[PET-OMat-S (machine-learned potential)] Co3Ni7 intermetallic (Amm2, No. 38), +1% uniaxial strain parallel to [100]: energy relative to the unstrained structure = 0.536 meV/atom, uniaxial stress σ (positive in tension) = 1.604 GPa
[OFR2] scandium indium lead chloride (ScInPbCl6) (P312, No. 149), +1.5% [0001] uniaxial strain, lateral dimensions fixed: energy relative to the unstrained structure = 0.037 meV/atom, uniaxial stress σ (positive in tension) = 0.299 GPa
[DFT-r2SCAN] Ba2Bi2O7 (C2/m), -3.6% biaxial strain in the (010) plane, other dimensions held: energy relative to the unstrained structure = 24.63 meV/atom, average in-plane normal stress (+ tensile, − compressive) = -5.099 GPa
[DFT-r2SCAN] NaBa2O6At (Fm-3m, No. 225), -3.6% [001] uniaxial strain, lateral dimensions fixed: energy relative to the unstrained structure = 11.61 meV/atom, uniaxial stress σ (positive in tension) = -6.830 GPa
[PET-OMat-S (machine-learned potential)] yttrium nickel aluminum silicide (Y2Ni4AlSi3) (P-4m2, No. 115), under biaxial strain of +1.6% in the (001) plane: energy relative to the unstrained structure = 3.437 meV/atom, average in-plane normal stress (+ tensile, − compressive) = 2.208 GPa
[PET-OMAD-S (machine-learned potential)] zirconium boride (Zr2B3) (Cmcm, No. 63), +2% uniaxial strain parallel to [001]: energy relative to the unstrained structure = 5.359 meV/atom, uniaxial stress σ (positive in tension) = 7.671 GPa
[PET-MAD-S 1.6 (machine-learned potential)] potassium lithium zinc oxide (KLiZn3O4) (Cm, No. 8), under biaxial strain of +0.5% in the (001) plane: energy relative to the unstrained structure = 0.254 meV/atom, average in-plane normal stress (+ tensile, − compressive) = 0.655 GPa
[rev-vdW-DF2] silver tetrachloroaurate (C2/m, No. 12), +1.5% uniaxial strain parallel to [001]: energy relative to the unstrained structure = 0.445 meV/atom, uniaxial stress σ (positive in tension) = 0.383 GPa
[MACE-MPA-0+D3(BJ) (machine-learned potential)] stibnite (diantimony trisulfide), under biaxial strain of +1.5% in the (100) plane, other dimensions fixed: energy relative to the unstrained structure = 2.973 meV/atom, average in-plane normal stress (+ tensile, − compressive) = 1.258 GPa
[PET-OMat-S (machine-learned potential)] ordered ZrIn0.5Al0.25Ga0.25 (Cmmm, No. 65), under biaxial strain of +2% in the (001) plane, other dimensions fixed: energy relative to the unstrained structure = 10.76 meV/atom, average in-plane normal stress (+ tensile, − compressive) = 3.948 GPa
[PET-OMAD-S (machine-learned potential)] sodium metathioantimonite (C2/m, No. 12), under biaxial strain of +3% in the (001) plane, other dimensions fixed: energy relative to the unstrained structure = 11.41 meV/atom, average in-plane normal stress (+ tensile, − compressive) = 2.460 GPa
[EAM (force field)] Co4Pd3Ni3 intermetallic (P3m1, No. 156), -2% uniaxial strain parallel to [11-20]: energy relative to the unstrained structure = 2.716 meV/atom, uniaxial stress σ (positive in tension) = -3.664 GPa
[PET-MAD-S 1.6 (machine-learned potential)] MoNiAg2Al6 intermetallic (Amm2, No. 38), -3% [100] uniaxial strain, lateral dimensions fixed: energy relative to the unstrained structure = 10.11 meV/atom, uniaxial stress σ (positive in tension) = -7.317 GPa
[PET-MAD-S 1.6 (machine-learned potential)] Cd3Zn3Se5Te (P3m1, No. 156), under biaxial strain of +1.6% in the (0001) plane: energy relative to the unstrained structure = 3.853 meV/atom, average in-plane normal stress (+ tensile, − compressive) = 1.421 GPa
[DFT-r2SCAN] CuAgCdGeSe2Te2 (P1, No. 1), -2% uniaxial strain parallel to [010]: energy relative to the unstrained structure = 1.180 meV/atom, uniaxial stress σ (positive in tension) = -0.642 GPa
[rigid-ion Morse (force field)] CaGe4O9 (C2, No. 5), under biaxial strain of +0.5% in the (010) plane: energy relative to the unstrained structure = 0.444 meV/atom, average in-plane normal stress (+ tensile, − compressive) = 1.143 GPa